First-principles data

formula, case, method, remark, ⟨Ta–X⟩ bond length [angstrom], shortest Ta bond length [angstrom], ECoN(Ta), greatest distance of any Ta atom from its ideal site [angstrom], greatest distance of any O atom from its ideal site [angstrom]
"(Na, Ta) co-substituted perovskite CaTiO₃ (2 Na on Ca sites and 2 Ta on Ti sites per 8 formula units)", "one quasirandom arrangement, vanishing stress tensor, sp. gr. P1", r²SCAN+rVV10, not checked against measurements, 1.974, 1.925, 6, 0.06, 0.54
"(Na, Ta) co-substituted perovskite CaTiO₃ (1 Na on Ca sites and 1 Ta on Ti sites per 8 formula units)", "one quasirandom arrangement, vanishing stress tensor, sp. gr. P1", r²SCAN+rVV10, not checked against measurements, 1.972, 1.950, 6, 0.05, 0.50